Simulation summary

Co$_{3}$MoN$_{4}$ (Pmn2$_{1}$, no. 31) by r2SCAN => heat of formation 0.01 eV atom⁻¹
Pb$_{2}$SnSTe$_{2}$ (P3m1, no. 156), -0.8% biaxial strain in the (0001) plane by PBEsol (remark: without LO-TO splitting) => ω$_{max}$(Γ) 178 1/cm